DFT results

Q: What does HSE06 hybrid DFT give for CdGa2HfO6 (P-6m2)?
A: The density of states within about 0.2 eV of the Fermi level is 0.075 states/eV per atom.

Q: What does DFT-LDA give for Sr2FeZnO6 (Fm-3m) (pressurized to 3 GPa)?
A: The density of states within about 0.2 eV of the Fermi level is 0.479 states/eV per atom, the spin polarisation near the Fermi level is -69.54 % and the largest spin moment on one atom is 2.145 μB.